Y2Ag4GaSi3 in Amm2; DFT-LDA (remark: doubtful: it includes the strain energy of another functional's geometry); ΔE_mix vs. I4/mmm YAg2Si2 and I4/mmm YAg2Ga2 -9.838 meV atom⁻¹